AlLiS2 in I-42d, No. 122 by r²SCAN+rVV10 => density ρ 2.08 g/cc, energy above the convex hull of competing phases -77 meV atom⁻¹, cohesive energy (E_coh) 4.35 eV/atom
AlN in Fm-3m by r2SCAN => density ρ 4.14 g/cc, energy above the convex hull of competing phases 168 meV atom⁻¹, cohesive energy (E_coh) 5.65 eV/atom; vs experiment: AlN (P63mc): density 3.25 g/cm³ (ceramic), cohesive energy 266.96 kcal/mol, or 5.7883 eV per atom (enthalpy of atomisation at 298.15 K)